tin monoselenide (SnSe) [I4/m, tetragonal], pressurized to 3 GPa
functional: HSE06
calculated minimum direct band gap: 1.322 eV
observed: SnSe (Pnma) at ambient pressure: smallest direct gap = 1.3 eV (bulk)

lithium tin trichloride (LiSnCl3) [P1, triclinic]
functional: GW (G0W0 from r2SCAN)
calculated minimum direct band gap: 5.363 eV

HgZn4SeTe4 [Cm, monoclinic], pressurized to 3 GPa
functional: PBEsol
calculated minimum direct band gap: 0.615 eV

AlB2N3 [P6_3/m, hexagonal]
functional: GW (G0W0 from r2SCAN)
calculated minimum direct band gap: 4.625 eV

MgZnHg4S6 [Cm, monoclinic], at the lattice parameters of MgZnHg4Se6
functional: PBEsol
remark: doubtful: the gap is so narrow that the bands may be crossed or inverted
calculated minimum direct band gap: 0.062 eV

Na2ScInCl6 [R3, rhombohedral], [1-100] axis strained uniaxially by +0.75%
functional: HSE06
calculated minimum direct band gap: 3.673 eV

HfZrTiSiSe8 [I-4, tetragonal]
functional: AM05
calculated minimum direct band gap: 0.224 eV

Ag4SiGeS6 [P1, triclinic]
functional: GW (G0W0 from r2SCAN)
calculated minimum direct band gap: 2.004 eV

AlGaSe2 [Cm]
functional: PBEsol0
calculated minimum direct band gap: 2.968 eV

In3Al2As2Sb3 [Cm, monoclinic]
functional: HSEsol
calculated minimum direct band gap: 0.723 eV

2H-YCuO2 [P63/mmc], +2.4% biaxial strain in the (10-10) plane, other dimensions held
functional: DD-RSH-CAM
calculated minimum direct band gap: 5.111 eV

CaAl2Te4 [I422, tetragonal]
functional: CAM-B3LYP
calculated minimum direct band gap: 4.863 eV